Computed values

| compound | space group | case | theory | remark | result | measured |
|---|---|---|---|---|---|---|
| wurtzite GaSb | P63mc | (10-10) surface, 7.5 Å film | DFT-LDA | - | electron affinity 4.22 eV | GaSb (zincblende, F-43m): electron affinity = 4.03 eV (300 K) |
| ordered Hf<sub>0.5</sub>Ti<sub>0.5</sub>S<sub>2</sub> | Pc, monoclinic | - | DFT (PBE) | - | lattice constant a 5.970 Å; lattice constant b 6.245 Å; lattice constant c 6.026 Å; density 5.243 g/cm³; mean distance to the nearest neighbour 2.453 Å; β of the conventional cell 90.83 ° | - |
| antifluorite PtK<sub>2</sub>Cl<sub>6</sub>(110) surface | - | 3.4 Å slab | BLYP | - | ionization potential 6.35 eV | - |
| TaSi2 | I4/mmm | (001) surface, 8.2 Å film | r2SCAN meta-GGA | - | density of states within about 0.2 eV of the Fermi level 0.361 states/eV per atom | - |
| ordered Hf<sub>0.5</sub>Ti<sub>0.5</sub>Si<sub>2</sub>(010) surface | Amm2, orthorhombic | 3.6 Å slab | DFT-LDA | doubtful: it includes the strain energy of another functional's geometry | surface energy 2.38 J/m² | - |
| Ge4Si | P-1 | neutral H interstitial, 30-atom cell | DFT-LDA | doubtful | net spin moment of the cell 0.000 μB; largest spin moment on one atom 0.000 μB | - |
| marcasite-type RuSb<sub>2</sub> | - | Ag incorporated on the Ru sublattice (Ag<sub>Ru</sub>), sublattice concentration 1/8 | DFT (PBE) | - | lattice constant a 6.003 Å; lattice constant b 6.766 Å; lattice constant c 3.310 Å; mean distance from the doped site to its 6 nearest neighbours 2.788 Å; change in volume per atom 2.523 % | - |
| WC-type TaC | P-6m2 | (11-20) surface, 4.5 Å film | DFT-LDA | doubtful: it includes the strain energy of another functional's geometry | surface energy 3.03 J/m² | TaC (phase not stated): mean surface energy = 1.29 J/m² (1373 K) |
| B<sub>3</sub>NP<sub>2</sub>(100) surface | Imm2, orthorhombic | 9.0 Å slab | DFT (PBEsol) | - | surface energy 1.27 J/m² | - |
| AlPN<sub>2</sub> | - | Ge incorporated on the Al sublattice (Ge<sub>Al</sub>) in a sheet, 12.5% Ge-doped | PBE+D3(BJ) | - | calculated widest gap near the Fermi level 1.168 eV; calculated gap between filled and empty levels 0.000 eV | - |
| ordered Mg<sub>0.75</sub>Zn<sub>0.25</sub>Se | R-3m, rhombohedral | - | DFT (PBEsol) | - | elastic constant C13 39.73 GPa; elastic constant C33 127.8 GPa; elastic constant C44 40.67 GPa; Poisson's ratio (Hill average) 0.252; longitudinal speed of sound in a polycrystal 5.095 km/s; transverse speed of sound in a polycrystal 2.934 km/s | - |
| Mo<sub>2</sub>WC<sub>3</sub> | P-6m2, hexagonal | Hf incorporated on the W sublattice (Hf<sub>W</sub>), sublattice concentration 1/4 | DFT-LDA | - | density of states within about 0.4 eV of the Fermi level 0.287 states/eV per atom | - |
| LiSbO<sub>3</sub>(11-20) surface | R-3, rhombohedral | 7.8 Å slab | SevenNet-l3i5 (machine-learned potential) | - | surface energy 1.14 J/m² | - |
| zinc-blende Si<sub>0.5</sub>Ge<sub>0.5</sub>(110) surface | - | slab thickness 9.9 Å, H-passivated | SevenNet-0 (machine-learned potential) | - | surface energy relative to the bulk and H2 molecules 0.138 J/m² | - |
| V<sub>2</sub>MgO<sub>6</sub>(110) surface | C2/m, monoclinic | 9.8 Å slab | DFT (PBE) | - | electron affinity 4.93 eV | - |
| ordered Ga<sub>0.5</sub>Al<sub>0.5</sub>N | P3m1, trigonal | C incorporated on the N sublattice (C<sub>N</sub>) (site 3 of 6), sublattice concentration 1/24 | DFT (PBEsol) | - | lattice constant a 3.152 Å; lattice constant c 15.35 Å; mean distance from the doped site to its 4 nearest neighbours 1.955 Å; change in volume per atom 0.768 % | - |
| ZnCdMgO<sub>3</sub> | P2<sub>1</sub>/m, monoclinic | neutral Zn-on-Mg antisite (Zn<sub>Mg</sub>), 24-atom supercell, referenced to the pure elements | r2SCAN meta-GGA | - | formation energy 2.88 eV | - |
| β-Ge<sub>3</sub>N<sub>4</sub>(0001) surface | - | 4.7 Å slab | DFT (PBE) | - | ionization potential 6.11 eV | - |
| ScHF<sub>2</sub> | P4/mmm, tetragonal | - | DFT (PBEsol) | - | lattice constant a 3.998 Å; lattice constant c 3.862 Å | - |
| GaBNP | Pmn2<sub>1</sub>, orthorhombic | - | PET-OMat-S (machine-learned potential) | - | elastic Debye temperature 743.5 K | - |
| ZnS | Cm, monoclinic | I incorporated on the S sublattice (I<sub>S</sub>) (site 4 of 5), sublattice concentration 1/15 | DFT (PBE) | doubtful | substitution energy 2.49 eV | - |
| skippenite (Bi<sub>2</sub>Se<sub>2</sub>Te) | R-3m, rhombohedral | nanosheet, layer count 3 | PBEsol+D3(BJ) | - | ionization potential 5.28 eV | - |
| alpha-PbF<sub>2</sub>(010) surface | - | 7.7 Å slab | RPBE | - | electron affinity 2.00 eV | - |
| ordered AlAs<sub>0.5</sub>Sb<sub>0.5</sub> | R3m, rhombohedral | Ga incorporated on the Al sublattice (Ga<sub>Al</sub>) (next to 1 As and 3 Sb), sublattice concentration 1/14 | HSE06@PBE | - | calculated widest gap near the Fermi level 1.061 eV; calculated gap between filled and empty levels 1.061 eV | - |